scalar-relativistic r2SCAN predicts that an isolated pair of neutral Br and Tl atoms (lowest electronic state found, head-on collision, by centre-of-mass energy) (remark: not checked against measurements; lacks spin-orbit coupling, which matters here) has a minimum approach distance at an energy of 1 eV of 1.940 Å, a minimum approach distance at an energy of 3 eV of 1.867 Å, a minimum approach distance at an energy of 10 eV of 1.703 Å, a minimum approach distance at an energy of 30 eV of 1.481 Å and a minimum approach distance at an energy of 100 eV of 1.201 Å.

scalar-relativistic LDA gives an isolated pair of neutral Ar atoms (lowest electronic state found, head-on collision, by centre-of-mass energy) (remark: the same calculation in r2SCAN missed its lab check on noble gases' repulsion below 80 eV) a minimum approach distance at an energy of 1000 eV of 0.4543 Å and a minimum approach distance at an energy of 3000 eV of 0.2929 Å.

scalar-relativistic ωB97M-V gives the isolated neutral C–Zn diatomic system (lowest state found, impact parameter b = 0, vs. Ecm) (remark: not checked against measurements) a minimum approach distance at an energy of 1 eV of 1.524 Å, a minimum approach distance at an energy of 3 eV of 1.407 Å, a minimum approach distance at an energy of 10 eV of 1.209 Å, a minimum approach distance at an energy of 30 eV of 0.981 Å, a minimum approach distance at an energy of 100 eV of 0.726 Å and a minimum approach distance at an energy of 300 eV of 0.535 Å.

scalar-relativistic r2SCAN gives an isolated pair of neutral C and Cu atoms (lowest electronic state found, head-on collision, by centre-of-mass energy) (remark: not checked against measurements) a minimum approach distance at an energy of 1 eV of 1.309 Å, a minimum approach distance at an energy of 3 eV of 1.243 Å, a minimum approach distance at an energy of 10 eV of 1.104 Å, a minimum approach distance at an energy of 30 eV of 0.920 Å, a minimum approach distance at an energy of 100 eV of 0.702 Å and a minimum approach distance at an energy of 300 eV of 0.528 Å.

scalar-relativistic r2SCAN predicts that the isolated neutral Zn–Y diatomic system (lowest state found, impact parameter b = 0, vs. Ecm) (remark: not checked against measurements) has a minimum approach distance at an energy of 1000 eV of 0.607 Å and a minimum approach distance at an energy of 3000 eV of 0.4245 Å.

scalar-relativistic r2SCAN predicts that the isolated neutral Li–Ne diatomic system (lowest state found, impact parameter b = 0, vs. Ecm) (remark: not checked against measurements) has a minimum approach distance at an energy of 1 eV of 1.457 Å, a minimum approach distance at an energy of 3 eV of 1.228 Å, a minimum approach distance at an energy of 10 eV of 0.990 Å, a minimum approach distance at an energy of 30 eV of 0.776 Å, a minimum approach distance at an energy of 100 eV of 0.524 Å and a minimum approach distance at an energy of 300 eV of 0.3118 Å.

scalar-relativistic MP2 predicts that an isolated pair of neutral As and Mo atoms (lowest electronic state found, head-on collision, by centre-of-mass energy) (remark: not checked against measurements; less sure, as one determinant describes the pair poorly) has a minimum approach distance at an energy of 100 eV of 1.107 Å.

scalar-relativistic CCSD(T) gives a single gas-phase pair of neutral Re atoms (lowest state found, impact parameter b = 0, vs. Ecm) (remark: not checked against measurements; lacks spin-orbit coupling, which matters here) a minimum approach distance at an energy of 1 eV of 1.767 Å, a minimum approach distance at an energy of 3 eV of 1.705 Å, a minimum approach distance at an energy of 10 eV of 1.585 Å and a minimum approach distance at an energy of 30 eV of 1.421 Å.